Computed values

β-Si3N4(0001) with F and NH coverages of 6.0 and 6.0 nm⁻², etch step (*N)2(*NH)SiF + H2O(g) → (*N)2SiF(OH)···*NH2 (H2O adding across the Si-N back bond (to *NH)), 1.50 nm² surface cell / HSE06-D3(BJ)//r2SCAN+rVV10 with a ωB97M-V cluster correction (remark: not checked against measurements) / ΔE_ads prior to reaction (< 0 when bound) -0.37 eV / relative energy of the product (separated reactants = 0) 0.66 eV
180° DW on (21-30) in wurtzite-type GaN, array of kinks spaced 2.5 cells apart on an IDB*, wall moves as the kinks move, -1% equibiaxial strain in the (0001) plane / LDA on r2SCAN+rVV10 geometries (remark: not checked against measurements) / areal energy density of the domain wall 422.3 mJ/m² / Peierls energy barrier for one-step translation of the whole domain wall 232.3 mJ/m²
a-In–Ga–Zn–O with cation ratio In:Ga:Zn = 2:1:2, O atom (neighbours Zn at 1.88 Å (which has 3 O), Zn at 1.94 Å (4 O), In at 2.03 Å (6 O); 3.02 Å from the defect) at an O vacancy (charge 0; the missing O was bonded to 1 In and 3 Zn; nearest metals Zn at 1.5 Å, Zn at 1.6 Å, In at 2.0 Å, Zn at 3.1 Å and Ga at 3.6 Å) / LAK with a full core hole on r2SCAN geometries (remark: such values missed their lab check; a learned potential made the glass) / O K-edge NEXAFS onset shift referenced to the same atom without the defect -0.26 eV / defect-induced shift of the same atom's O K-edge absorption centroid 0.09 eV
(0001)-oriented α-Al2O3 with 15.3 HF/nm² adsorbed on a previously adsorbate-free surface, 1.37 nm² surface cell / r2SCAN+rVV10 (remark: a rebuilt layer, which a real surface needn't reach) / mean Bader charge before the modification, lifted surface Al bonded to 3 F of the added atoms 2.59 e / average Bader atomic charge after the modification, for lifted surface Al bonded to 3 of the added F 2.62 e / mean d(Al–O) of intact back bonds before modification (lifted surface Al bearing 3 added F) 1.798 Å / average length of the intact Al–O back bonds after surface modification (lifted surface Al bonded to 3 added F) 1.843 Å
GaEt3 adsorbed on hydroxylated rutile SnO2(110), with 4.7 terminal OH and 4.7 bridging OH per nm², coverage 0.78 per nm², intact / r2SCAN+rVV10 (remark: the gap nearly closes, so it's sensitive to the cell and method; at best metastable, as a reacted form is lower in r2SCAN+rVV10) / length of the shortest adsorbate-to-surface Ga-O bond 2.14 Å / largest adsorption-induced change in Ga-C bond length 0.030 Å
the aqueous equilibrium [MoO(OH)3(H2O)] + NH3 ⇌ [MoO(NH3)(OH)3(H2O)] / PBE0-D3(BJ)/SMD//B3LYP-D4 with no outer waters (remark: not checked against measurements, and ωB97M-V/SMD's mean absolute error on binding constants is 8.1 log units) / decimal logarithm of the equilibrium constant K at 25 °C 3.6
perovskite-phase BaTiO3 with Ge occupying 1 of the Ti sites in 8 formula units, equilibrium R3m lattice, pseudocubic axes a, b, c from shortest to longest / DFT-LDA (remark: the same calculation in PBEsol on the r2SCAN+rVV10 structure missed its lab check) / optical dielectric constant along the a axis 6.18 / ε_∞ along b 6.18 / high-frequency dielectric constant along c 6.18
*AlH3F → *AlH2F + *H over Ru(0001) / rev-vdW-DF2 (remark: this method puts whole depositions too far uphill) / reaction energy E_rxn, non-interacting separate adsorbates 0.00 eV
aqueous conversion of [LaCl2(H2O)7]⁺ (tricapped trigonal prismatic, singlet) to [LaCl2(H2O)6]⁺ (dodecahedral, singlet), mass-balanced with liquid-phase water / ωB97M-V/SMD//B3LYP-D4 with 12 explicit outer waters and a learned potential's vibrations (remark: not checked against measurements; unsure by about 10 kJ/mol; a species often fell apart among outer waters) / Gibbs energy change under standard-state conditions at 25 °C 12.0 kJ mol⁻¹
gas-phase dissociative ionization e⁻ + Mo(SiMe3)F5 → MoF5⁺ + SiMe3 + 2 e⁻ / ωB97M-V//ωB97X-D3(BJ) (remark: not checked against measurements; the neutral has a lower form) / 0 K thermochemical threshold energy 11.81 eV
Mg/Zr co-substituted wurtzite AlN with cation-site fractions of 16.7% Mg and 16.7% Zr, (0001)-oriented film at -1% biaxial strain, single Al32Mg8Zr8N48 special quasirandom structure / GGA-PBEsol (remark: the same calculation in HSE06 missed its lab check) / calculated energy band gap (counting any defect levels) 2.06 eV
gas-phase reaction Ir(hfac)(CO)2 → Ir(hfac)(CO) + CO, hfac: hexafluoroacetylacetonate / ωB97M(2)//PBE0-D3(BJ) (remark: not checked against measurements) / enthalpy of reaction at 298 K 293.8 kJ mol⁻¹
reaction MoHCp(CO)3(g) + 5 H2O2(g) → Mo(s) + 5 CO2(g) + 3 CO(g) + 8 H2(g) / ωB97M(2) with measured sublimation enthalpies (remark: the same calculation in ωB97M-V missed its lab check) / enthalpy change of the reaction at 298 K -13.10 eV
clean Al(110) surface after uptake of 6.7 F atoms/nm², 0.90 nm² surface cell / r2SCAN+rVV10 (remark: a rebuilt layer, which a real surface needn't reach) / average Bader charge, before surface modification, on surface Al atoms that receive 1 added F -0.03 e / mean Bader charge of surface Al bonded to 1 added F, after modification 0.53 e / mean Al–Al back-bond length before modification, for back bonds that stay intact, surface Al bonded to 1 of the added F 2.799 Å / mean d(Al–Al) of intact back bonds, post-modification, surface Al with 1 added F 2.835 Å
surface reaction Al(C2H5)Cl_ads → Al(C2H5)_ads + Cl_ads on RhAl(110), Al/Rh termination / harmonic transition-state theory on optB88-vdW//rev-vdW-DF2 (remark: the same calculation in rev-vdW-DF2 missed its lab check on barriers) / 200 °C forward rate constant, log10(k/s⁻¹) 11.5 / 300 °C forward rate constant, log10(k/s⁻¹) 11.7 / 400 °C forward rate constant, log10(k/s⁻¹) 11.9 / log10 of the reverse rate coefficient in s⁻¹ per surface site at 300 °C, for unit coverages of the reacting species 12.2
Ga-substituted wurtzite Al0.67Sc0.33N (8.33% cation-site substitution), (0001)-oriented film at +3% biaxial strain, single Al28Sc16Ga4N48 special quasirandom structure / DFT-LDA (remark: the same calculation in r2SCAN+rVV10 missed its lab check) / electromechanical coupling coefficient k_t² 46.6 %
bare CoSi2(111), ending in a Si-Co-Si trilayer, surface Co atom (bonded to 7 Si, and to B of the adsorbate; 0.6 Å below the adsorbate-free surface's top heavy atom) beside intact adsorbed BCl3, coverage 0.91 per nm² / r2SCAN ΔSCF on r2SCAN+rVV10 geometries (remark: its lab check passed, but had no case like this; at best metastable, as a reacted form is lower) / E_B(Co 2p3/2) − E_B(substrate Co 2p3/2) 0.39 eV / initial-state part of BE(Co 2p3/2) − BE(substrate Co 2p3/2) 0.34 eV / final-state contribution to the Co 2p3/2 core-level shift relative to the substrate peak 0.05 eV
Mo(HCl)(NH)Cl2* → Mo(NH)Cl2* + HCl* on the Mo/N-terminated β-Mo2N(001) surface / r2SCAN+rVV10//rev-vdW-DF2 (remark: this method puts whole depositions too far uphill) / reaction energy E_rxn, non-interacting separate adsorbates -0.04 eV
gas-phase dissociative ionization e⁻ + Rh(MeCp)(C2H4) → Rh(MeCp)⁺ + C2H4 + 2 e⁻ / PBE0-D3(BJ)//ωB97X-D3(BJ) (remark: not checked against measurements) / 0 K thermochemical threshold energy 8.22 eV
Cl-substituted anatase TiO2(101), with 7.8 O/nm² of the initially bare surface replaced by 2 Cl per O, 1.16 nm² surface cell / rev-vdW-DF2//r2SCAN+rVV10 (remark: a rebuilt layer, which a real surface needn't reach) / ΔV_vac relative to the unmodified surface, referenced to the bulk-like potential in the slab interior 1.24 eV
GaF3(01-12) with one added GaF3 unit, reaction Ga* + F* + CH4(g) → Ga(CH3)* + HF(g) at the added Ga atom (originally bonded to 6 F), 2.01 nm² cell / ωB97M-V//r2SCAN+rVV10 (remark: not checked against measurements) / ligand-uptake reaction energy 0.45 eV
monoclinic HfO2 [P21/c], As on Hf's site, charge 0, spin 1/2, about C1 symmetry, nucleus: O with 3 Hf at 2.12 to 2.19 Å, 2.46 Å from the atom with the most spin / r2SCAN on HSE06 geometries (remark: this charge is never the stable one) / ¹⁷O C_Q -1.86 MHz / net unpaired spin inside the atomic Voronoi polyhedron 0.135 electrons
pair of neutral Te atoms in vacuum, zero of energy at infinitely separated atoms, lowest electronic state obtained / scalar-relativistic LDA (remark: not checked against measurements) / pair interaction energy at an interatomic distance of 1.4 Å 59.60 eV / pair interaction energy at an interatomic distance of 1.5 Å 39.69 eV / pair interaction energy at an interatomic distance of 1.6 Å 25.77 eV / pair interaction energy at an interatomic distance of 1.8 Å 9.072 eV / pair interaction energy at an interatomic distance of 2 Å 0.991 eV / pair interaction energy at an interatomic distance of 2.2 Å -2.618 eV
a-SiO2 (4.1 OH/nm²), band of the bend of OH bonded to Si (mixed with the motion of the slab's own bonds; Si-O stretch of OH bonded to Si; the 2nd highest in wavenumber of 3 such; one mode per cell) at the reacting site before the step O-H* + Si(nPr)(OMe)3 → O-Si(nPr)(OMe)2* + MeOH, cell area 1.5 nm² / r2SCAN+rVV10 (remark: such values missed their lab check in r2SCAN+rVV10; one small patch, and a learned potential made the glass; less sure, as it couples to atoms that were held) / ω_harm 869 cm^-1